- fcc Cu Σ11 (332)[1-10] symmetric tilt grain boundary containing Ta solute, one solute atom per 1.20 nm²: r²SCAN (remark: this method missed its lab check) segregation energy from a substitutional site in bulk Cu (negative if bound) (most stable site) -0.42 eV
- Cr at the Cu(111)/TiN(111) coincidence interface with Ti-terminated TiN, substituting for Cu 1.1 Å from the interface plane, one solute atom per 0.66 nm², matched at 4:3 surface cells, rotated by 30°, TiN strained by -2.4% and -2.4%: r²SCAN (remark: not checked against measurements; an idealized interface, with no sites tried inside the TiN) segregation energy from a substitutional site in bulk Cu (negative if bound) 0.04 eV
- cobalt at the coherent interface between copper (111) and bilayer hexagonal BN, one solute atom per 0.66 nm², matched at 1:1 surface cells, rotated by 0°, BN strained by 0.7% and 0.7%: RPBE+D4 (remark: not checked against measurements; an idealized interface, with no sites tried inside the BN) segregation energy from a substitutional site in bulk Cu (negative if bound) (most stable site) 0.03 eV
- Sc segregant at the Al-terminated Cu(111)/α-Al2O3(0001) coincidence interface, one solute atom per 0.72 nm², matched at 13:4 surface cells, rotated by 13.9°, Al2O3 strained by -4.2% and -4.2%: PBEsol (remark: not checked against measurements; an idealized interface, with no sites tried inside the Al2O3; the cell's two interfaces act on each other across the thin layer) segregation energy from a substitutional site in bulk Cu (negative if bound) (most stable site) -2.74 eV
- Hf at the coincidence interface of Cu(111) with N-terminated WC-type TaN(0001), one solute atom per 0.66 nm², matched at 4:3 surface cells, rotated by 30°, TaN strained by -0.6% and -0.6%: RPBE (remark: not checked against measurements; an idealized interface, with no sites tried inside the TaN; may depend strongly on the coverage; the two sides sheared, so it depends on the coverage) segregation energy from a substitutional site in bulk Cu (negative if bound) (most stable site) -3.05 eV
- F solute at the CSL-matched Cu(111)‖Ti(0001) interface, one solute atom per 0.66 nm², matched at 4:3 surface cells, rotated by 30°, Ti strained by -0.6% and -0.6%: r²SCAN (remark: not checked against measurements; an idealized interface, with no sites tried inside the Ti) segregation energy from a substitutional site in bulk Cu (negative if bound) (most stable site) -2.42 eV